Computed values

- Na<sub>3</sub>H<sub>3</sub>TeSe<sub>2</sub> (P3m1, no. 156): r²SCAN+rVV10 formation energy from the elements -0.62 eV/atom
- V4WO13 (Pm): r2SCAN optical dielectric constant 5.19, minimum optical vibrational frequency 20 cm-1, highest Γ-point phonon frequency including LO–TO splitting 1087 cm-1, largest principal Born effective charge of V 9.73 e
- LiAlC (Pnma, no. 62): r²SCAN with independent particles and HSE06's gap, where absorption reaches 1 per μm (remark: 1.02 eV above the gap) photon energy at α = 1 × 10⁴ cm⁻¹ 2.68 eV
- LiZnP (F-43m, no. 216): r²SCAN+rVV10 low-frequency dielectric constant 13.9; vs observed: static permittivity 9.6 (zincblende)
- LiIn<sub>2</sub>PS<sub>2</sub> (I-4m2, no. 119): r²SCAN+rVV10 with independent particles and r²SCAN+rVV10's gap, where absorption reaches 1 per μm photon energy at α = 1 × 10⁴ cm⁻¹ 1.76 eV
- LiAgSe (P4/nmm): r2SCAN static dielectric constant used in the polaron calculation 15.9
- BaHg<sub>3</sub>Pb<sub>3</sub> (R3m, no. 160): r²SCAN, from the optical spectrum free-carrier plasma frequency ω<sub>p</sub> 2.88 eV
- Ca3Bi2Ge3O12 (Ia-3d): HSE06 calculated lowest direct bandgap 4.09 eV